Calculated properties

Crystal; Space group; Case; Theory; Result; lab value
Gd₃O₄I; I-4m2; -; r2SCAN meta-GGA; "mass per unit volume 6.84 g cm⁻³; decomposition energy (negative if stable) 92 meV/atom; cohesive energy 6.43 eV per atom"; -
NbMo3ReSn; Cmcm; -; r2SCAN meta-GGA; "mass per unit volume 10.85 g cm⁻³; cohesive energy 5.69 eV per atom; DOS(EF) 0.836 per eV per atom"; -
BaB₂O₃(OH)₂; P2/c; -; r2SCAN meta-GGA; "mass per unit volume 4.05 g cm⁻³; decomposition energy (negative if stable) -10 meV/atom; cohesive energy 5.71 eV per atom"; BaB2O3(OH)2 (phase not stated): density 3.3 g/cm³ (298 K)
LaDy₃V₄O₁₆; P-4m2; -; r2SCAN meta-GGA; "mass per unit volume 5.48 g cm⁻³; decomposition energy (negative if stable) 15 meV/atom"; -
CeHf2W6; P-3m1; no spin; GGA-PBE; "mass per unit volume 15.50 g cm⁻³; cohesive energy 7.51 eV per atom; DOS(EF) 0.81 per eV per atom"; -
rubidium lead trifluoride; Pnma; -; r2SCAN meta-GGA; "mass per unit volume 5.58 g cm⁻³; decomposition energy (negative if stable) 24 meV/atom; cohesive energy 3.92 eV per atom"; -
Cs₂Pt₂Ge; Immm; -; GGA-PBE; "mass per unit volume 5.05 g cm⁻³; cohesive energy 3.48 eV per atom; DOS(EF) 0.61 per eV per atom"; -
PtRh₂Te₂; Cmcm; -; r2SCAN meta-GGA; "mass per unit volume 11.71 g cm⁻³; cohesive energy 4.45 eV per atom; DOS(EF) 0.57 per eV per atom"; -